Computed values

## low-density a-InGaZnO4 (ρ = 5.53 g/cm³), In atom (bonded to 6 O at 2.08 to 2.39 Å), sample 6, generated by quenching, no defect introduced
HSE06 on r2SCAN geometries results
remark: such values missed their lab check, which had only other elements; a learned potential made the glass
indium-115 quadrupolar coupling C_Q: 225 MHz